[HSE06] InAl3As4 [P-43m], Te on As's site, an ordered alloy, with the pure elements as reservoirs (remark: not checked against measurements): defect formation enthalpy with the Fermi energy at midgap = 0.38 eV, ground-state defect charge for EF − EV = Eg/2 = 1 e, formation energy at the VBM for charge state +1 = -0.70 eV
[r²SCAN+rVV10 with HSE06 band edges] BiSbTe3 [P2/m], Ti(i), ordered alloy, chemical potentials referenced to the elemental phases (remark: an unsure finite-size correction; a lower state may be missing; not checked against measurements): defect formation enthalpy with the Fermi energy at midgap = -0.31 eV, ground-state defect charge for EF − EV = Eg/2 = 2 e